With MS2, we obtain for MgCu$_2$GeTe$_4$ (I-42m, #121) a hole mass (harmonic mean over directions) of 0.152 m_e.

Calculations on KHCl$_2$ (I4/mcm, #140) with r²SCAN+D3(BJ) (remark: doubtful) yield a hole mass (harmonic mean over directions) of 1.357 m_e.

Calculations on MgCdHg$_2$S$_4$ (I-42m, #121) with DFT (LDA) yield a hole mass (harmonic mean over directions) of 0.195 m_e.

Calculations on BaLaNO (R3m, #160) with AM05 yield a hole mass (harmonic mean over directions) of 1.117 m_e, an elastic constant C11 of 152.3 GPa, an elastic constant C12 of 82.34 GPa, an elastic constant C13 of 57.93 GPa and an elastic constant C33 of 163.5 GPa.

Calculations on CaBa$_4$Se$_3$S$_2$ (Cm, #8) with DFT (r2SCAN) yield a hole mass (harmonic mean over directions) of 0.564 m_e.

With r²SCAN+D3(BJ), we obtain for AsSe2S3F (P1) a hole mass (harmonic mean over directions) of 0.631 m_e, a shear modulus (Hill average) of 6.16 GPa, a Young's modulus (Hill average) of 16.05 GPa, a highest zone-centre vibration of the computed cell of 545.7 cm⁻¹ and a Poisson's ratio (Hill average) of 0.303.

With DFT (r2SCAN), we obtain for BaMgNF (P4/nmm, #129) (remark: doubtful) a hole mass (harmonic mean over directions) of 1.847 m_e.

With r²SCAN+D3(BJ)-ATM, we obtain for BeZnTe$_2$ (Pmc2$_1$, #26) a hole mass (harmonic mean over directions) of 0.355 m_e.

Calculations on Mg$_4$ZnO$_5$ (Immm, #71) with MS2 (remark: doubtful) yield a hole mass (harmonic mean over directions) of 2.062 m_e.

With mBEEF, we obtain for BaCaCdP$_2$ (Cmc2$_1$, #36) a hole mass (harmonic mean over directions) of 0.387 m_e.

With vdW-DF3-opt1, we obtain for CdPb$_3$Se$_2$STe (Cm, #8) a hole mass (harmonic mean over directions) of 0.377 m_e.

With DFT (r2SCAN), we obtain for SrCaMgN$_6$C$_6$O$_6$ (R3, #146) a hole mass (harmonic mean over directions) of 2.671 m_e, a highest zone-centre vibration of the computed cell of 1576 cm⁻¹ and an energy of mixing from Ca2MgN6C6O6 and Sr2MgN6C6O6 in the R-3 structure of 2.200 meV/atom.

With DFT (LDA), we obtain for PdSnF$_6$ (R-3m, #166) a hole mass (harmonic mean over directions) of 1.488 m_e.

Calculations on ScZrTaO$_6$ (P4$_2$nm, #102) with LMBJ yield a hole mass (harmonic mean over directions) of 2.442 m_e.

Calculations on Li$_6$YLuP$_4$ (C2/m, #12) with DFT (r2SCAN) yield a hole mass (harmonic mean over directions) of 0.329 m_e.

With DFT (PBEsol), we obtain for K$_2$CsSbO$_4$ (I-4, #82) (remark: doubtful) a hole mass (harmonic mean over directions) of 2.832 m_e.

With DFT (r2SCAN), we obtain for Sc$_2$BiAsO$_6$ (R3m, #160) a hole mass (harmonic mean over directions) of 1.823 m_e.

Calculations on K$_2$AlTlTe$_4$ (I-42m, #121) with DFT (PBEsol) yield a hole mass (harmonic mean over directions) of 0.624 m_e, a shear modulus (Hill average) of 10.96 GPa, a Young's modulus (Hill average) of 27.70 GPa, a highest zone-centre vibration of the computed cell of 286.4 cm⁻¹, an energy of mixing from KTlTe2 and KAlTe2 in the I4/mcm structure of 6.791 meV/atom and a Poisson's ratio (Hill average) of 0.263.

Calculations on AlGaSi2O6 (P31m) with DFT (r2SCAN) yield a hole mass (harmonic mean over directions) of 0.731 m_e, a highest zone-centre vibration of the computed cell of 841.1 cm⁻¹ and an energy of mixing from GaSiO3 and AlSiO3 in the P-31m structure of -20.79 meV/atom.

Calculations on K$_2$AgYI$_6$ (R3, #146) with r²SCAN+SOC yield a hole mass (harmonic mean over directions) of 0.832 m_e.

Calculations on In4Al3As2P5 (R3m) with OFR2 yield a hole mass (harmonic mean over directions) of 0.229 m_e.

With DFT (LDA), we obtain for Ge$_5$SSe$_3$Te (R3m, #160) a hole mass (harmonic mean over directions) of 0.188 m_e.

With PBEsol+D3, we obtain for LiSb$_3$O$_4$I$_2$ (Amm2, #38) a hole mass (harmonic mean over directions) of 0.949 m_e.

With LAK, we obtain for SrSbPO6 (P312) (remark: doubtful) a hole mass (harmonic mean over directions) of 4.756 m_e.